Simulation summary

At the r2SCAN+rVV10//rev-vdW-DF2 level, the reaction Al(CH3CH(CH2)CH3)3(g) + Ru(C6H6)(chd)(g) → RuAl(s) + 2 C6H6(g) + 3 CH3C(CH2)CH3(g) + 5/2 H2(g) (chd: 1,3-cyclohexadiene) (remark: this method missed its lab check, putting depositions too far uphill) shows an electronic energy of reaction of 0.05 eV, a reaction free energy ΔG(T = 200 °C, pi = 1 bar for each gas) of -4.34 eV, a reaction free energy ΔG(T = 300 °C, pi = 1 bar for each gas) of -5.11 eV and a reaction free energy ΔG(T = 400 °C, pi = 1 bar for each gas) of -5.89 eV.
At the r2SCAN+rVV10//rev-vdW-DF2 level, the reaction Co(EtCp)2(g) + 5 (CH3)3CNH2(g) → Co(s) + 5 CH3C(CH2)NH2(g) + 19/2 C2H4(g) (remark: this method missed its lab check, putting depositions too far uphill) shows an electronic energy of reaction of 12.12 eV, a reaction free energy ΔG(T = 200 °C, pi = 1 bar for each gas) of 4.28 eV, a reaction free energy ΔG(T = 300 °C, pi = 1 bar for each gas) of 2.81 eV and a reaction free energy ΔG(T = 400 °C, pi = 1 bar for each gas) of 1.37 eV.
According to optB88-vdW//rev-vdW-DF2, the reaction Ru(C6H6)(chd)(g) + 17/2 CH3OH(g) → Ru(s) + 17/2 CO(g) + 12 CH4(g) (chd: 1,3-cyclohexadiene) (remark: this method missed its lab check, putting depositions too far uphill) has an electronic energy of reaction of -1.14 eV, a reaction free energy ΔG(T = 200 °C, pi = 1 bar for each gas) of -9.77 eV, a reaction free energy ΔG(T = 300 °C, pi = 1 bar for each gas) of -11.31 eV and a reaction free energy ΔG(T = 400 °C, pi = 1 bar for each gas) of -12.83 eV.
According to RPBE//rev-vdW-DF2, W(C6H6)2(gas) + 6 H2O2(gas) → W(solid) + C6H6(gas) + 6 CO2(gas) + 9 H2(gas) (remark: this method missed its lab check, putting depositions too far uphill) has an electronic energy of reaction of -18.71 eV, a reaction free energy ΔG(T = 200 °C, pi = 1 bar for each gas) of -25.54 eV, a reaction free energy ΔG(T = 300 °C, pi = 1 bar for each gas) of -26.61 eV and a reaction free energy ΔG(T = 400 °C, pi = 1 bar for each gas) of -27.70 eV.
At the rev-vdW-DF2 level, the reaction Cu(acac)2(g) + 2/7 (CH3)3CNH2(g) → Cu(s) + 2 CH3CHO(g) + 16/7 CH3CCH(g) + 2/7 CO(g) + 2/7 NO(g) + 5/7 O2(g) (acac: acetylacetonate) (remark: this method missed its lab check, putting depositions too far uphill) shows an electronic energy of reaction of 8.99 eV, a reaction free energy ΔG(T = 200 °C, pi = 1 bar for each gas) of 5.04 eV, a reaction free energy ΔG(T = 300 °C, pi = 1 bar for each gas) of 4.32 eV and a reaction free energy ΔG(T = 400 °C, pi = 1 bar for each gas) of 3.59 eV.